Computed values

At the HSE06 on r2SCAN geometries level, an O atom (of a hydroxyl; neighbours In at 2.12 Å (which has 5 O), In at 2.28 Å (6 O), In at 2.30 Å (6 O); H at 0.987 Å; 0.99 Å from the defect) at interstitial H (charge +1; as a hydroxyl; nearest metals In at 2.4 Å, Ga at 2.7 Å, In at 2.7 Å, In at 2.8 Å and In at 2.9 Å) in a-InGaO (In:Ga = 3:1) (remark: such values missed their lab check; a learned potential made the glass) shows a NQCC C_Q for ¹⁷O of -4.33 MHz and a η (EFG) of 0.29.
At the r2SCAN level, an O atom (bonded to 1 In and 2 Ga; 2.89 Å from the defect) at an O vacancy (charge +2; the missing O was bonded to 2 In and 2 Ga; nearest metals In at 2.3 Å, Ga at 2.5 Å, In at 2.6 Å, Ga at 3.0 Å and Ga at 3.3 Å) in a-InGaZnO4 at a low density of 5.53 g/cm³ (remark: such values missed their lab check; a learned potential made the glass) shows a NQCC C_Q for ¹⁷O of 5.60 MHz and a η (EFG) of 0.51.